{"compound": "bare amorphous HfO2 plus 5.0 HBr/nm²", "system": "recoil ejection of H2O from the surface, T = 0 K, supercell area 1.19 nm², one trajectory following a 4.162 eV outward normal recoil of the whole H2O species, with its O atom 3.60 Å deeper than the topmost atom and 1 O–Hf bond to the surface", "method": "r2SCAN molecular dynamics", "remark": "may be off, as the trajectory didn't conserve energy well; a learned potential made the glass", "H2O height at 8.03 fs relative to its initial position [Å]": 0.53, "H2O height at 17.26 fs relative to its initial position [Å]": 1.05, "H2O height at 28.34 fs relative to its initial position [Å]": 1.53, "H2O height at 46.98 fs relative to its initial position [Å]": 2.00, "H2O height at 93.32 fs relative to its initial position [Å]": 2.51, "H2O height at 120.32 fs relative to its initial position [Å]": 3.03}